crystal & symmetry & theory & X-ray absorption cross section at the first maximum of the chlorine K edge from the Bethe–Salpeter equation [Mb] \\
\hline
(ClF2)(PF6) & C2/c & the Bethe-Salpeter equation for an X-ray absorption spectrum (on r2SCAN's bands) & 1.11 \\